Simulation summary

compound  space group  method  formation energy from the elements [eV per atom]
Sc$_{2}$CrCo$_{5}$B$_{2}$  P4/mbm, tetragonal  r2SCAN meta-GGA  -0.3